Computed values

We ran r²SCAN on CuP₁₅ (P2₁/c) and found that its volume is 23.4 Å³ per atom.
We ran r²SCAN on As₂O₅Te (C2/c) and found that its volume is 17.8 Å³ per atom.